Task: estimate the r2SCAN meta-GGA result for MnAlSi (space group Fdd2).
Answer: magnetic moment 0.00 μ_B/atom

Task: estimate the r2SCAN meta-GGA result for Nb2Pd (space group I4/mmm).
Answer: planar-surface α_s 34 %, plasmonic FOM (−Re ε/Im ε) at 633 nm 0.14, optical reflectance for 633 nm light 63 %, luminous transmittance in daylight (10 nm film) 16 %, polarization contrast in reflectance at 633 nm 5 points and average interband ε_2 from 800 to 2500 nm 59.2

Q: What does r2SCAN meta-GGA give for LiTmO2 (lithium thulium oxide) (space group P2_1/c) (remark: 4f moments left out)?
A: The magnetic moment is 0.00 μ_B/atom.

Task: estimate the r2SCAN meta-GGA result for NaZrS2 (space group R-3m).
Answer: formation energy from the elements -1.75 eV atom⁻¹

Q: What does r²SCAN+rVV10 give for ZrTi2Pt (space group P4_2/mmc)?
A: The magnetic moment is 0.00 μ_B/atom.

Task: estimate the PBEsol, of the electrons alone, at long wavelengths result for LiIr(SO4)2 (space group C2/m).
Answer: refractive index (RI) 1.877 and refractive index anisotropy (Δn) 0.217

Q: What does r2SCAN meta-GGA give for TiSb2 (titanium diantimonide) (space group I4/mcm)?
A: The magnetic moment is 0.00 μ_B/atom.

Task: estimate the DFT (PBE) result for NbPt3 (space group I4/mmm).
Answer: theoretical density 17.67 g cm⁻³, formation energy ΔE_cp relative to the most competing phases 15 meV atom⁻¹, cohesive energy 6.56 eV atom⁻¹ and DOS at the Fermi level 0.54 per eV per atom

Task: estimate the r2SCAN meta-GGA result for CaNbN2 (space group R-3m).
Answer: theoretical density 5.53 g cm⁻³, formation energy ΔE_cp relative to the most competing phases 14 meV atom⁻¹, cohesive energy 5.90 eV atom⁻¹ and DOS at the Fermi level 0.41 per eV per atom

Q: What does r2SCAN meta-GGA give for BiScO4 (space group I41md)?
A: The formation energy from the elements is -2.12 eV atom⁻¹.

Task: estimate the BEEF-vdW result for Cs2TiMo3O12 (space group R3).
Answer: formation energy from the elements -2.24 eV atom⁻¹

Q: What does an independent-particle absorption spectrum (r²SCAN+D4, shifted to HSE06's gap) give for GaTeCl (space group P1) (remark: by direct transitions alone, 0.22 eV above the indirect gap)?
A: The E(α = 1 μm⁻¹) is 3.58 eV.

Q: What does r2SCAN meta-GGA give for Sr2Cd (space group I4/mmm)?
A: The theoretical density is 3.94 g cm⁻³, the formation energy ΔE_cp relative to the most competing phases is -4 meV atom⁻¹, the cohesive energy is 1.79 eV atom⁻¹ and the DOS at the Fermi level is 0.82 per eV per atom.

Q: What does an independent-particle absorption spectrum (r²SCAN+rVV10, shifted to HSE06's gap) give for LiBaP (space group P4/nmm)?
A: The theoretical maximum solar cell efficiency for a film 100 nm thick is 16.4 %, the Δn(589 nm) is 0.006, the refractive index at a wavelength of 589 nm is 3.12 and the theoretical absorption onset relative to the band gap is 0.00 eV.

Task: estimate the r²SCAN+rVV10 result for Li2PdCl6 (space group P-31m).
Answer: theoretical density 3.13 g cm⁻³ and cohesive energy 2.93 eV atom⁻¹

Task: estimate the HSE06 hybrid DFT result for Hg2Ge2O5 (space group C2/m).
Answer: formation energy from the elements -1.15 eV atom⁻¹

Task: estimate the G₀W₀@r²SCAN result for Ba3CaMoO7 (space group P21/m) (gap: G0W0, wavelength: 589, thickness: 500).
Answer: theoretical G0W0 band gap used for the scissor correction of the spectrum 3.69 eV

Task: estimate the r2SCAN meta-GGA result for Pt13In9 (space group C2/m).
Answer: planar-surface α_s 39 %, plasmonic FOM (−Re ε/Im ε) at 633 nm 0.30, optical reflectance for 633 nm light 59 %, luminous transmittance in daylight (10 nm film) 30 %, polarization contrast in reflectance at 633 nm 7 points and intermediate-to-maximum principal plasma frequency ratio 0.86

Task: estimate the HSE06 hybrid DFT result for Ac2SiO4Se (space group Pbcm).
Answer: magnetic moment 0.00 μ_B/atom

Task: estimate the r2SCAN meta-GGA result for Cu3Au-type ZrPt3.
Answer: r2SCAN resistivity of a square wire of width 8 nm at 300 K 45.7 μΩ-cm

Task: estimate the LDA against the same structure result for BaSi2 (barium disilicide) (space group P6/mmm) (compare: structure).
Answer: LDA energy relative to the lower-energy structure reported for its trial -28 meV atom⁻¹

Task: estimate the HSE06 hybrid DFT result for cubic spinel zinc germanate.
Answer: magnetic moment 0.00 μ_B/atom

Q: What does r²SCAN+rVV10 give for β-BiI (space group C2/m)?
A: The magnetic moment is 0.00 μ_B/atom.

Task: estimate the HSE06 hybrid DFT result for delafossite LuAgO2 (space group R-3m).
Answer: static dielectric constant κ 9.7

Task: estimate the r²SCAN+rVV10 result for beta-indium sulfide.
Answer: formation energy from the elements -0.77 eV atom⁻¹
When it is measured, the formation enthalpy is -355.8 kJ/mol (298 K).

Q: What does DFT (PBEsol) give for LiPt2Cu (space group Pmm2)?
A: The cell volume per atom is 13.4 Å³ per atom.

Task: estimate the anisotropic Eliashberg theory in PBEsol result for Sr2Cu2Ga (space group R-3m).
Answer: T_c obtained by solving the anisotropic Eliashberg equations 0.1 K

Task: estimate the DFT (PBEsol) result for BaMg2Se3 (space group Cmc2_1).
Answer: cell volume per atom 30.9 Å³ per atom

Task: estimate the r2SCAN meta-GGA result for CsAsO2 (cesium metaarsenite) (space group Pbcm).
Answer: formation energy from the elements -1.62 eV atom⁻¹

Q: What does r²SCAN+rVV10 give for RbIClF (space group Cm)?
A: The magnetic moment is 0.00 μ_B/atom.

Q: What does r2SCAN meta-GGA give for K2Ta2WO9 (space group P31m)?
A: The magnetic moment is 0.00 μ_B/atom.

Task: estimate the a calculation of effective masses (r²SCAN on HSE06's structure, without spin-orbit coupling) result for KLaSnSe3 (space group Pnma).
Answer: average effective mass of the heavier carrier (r2SCAN) 0.46 m_0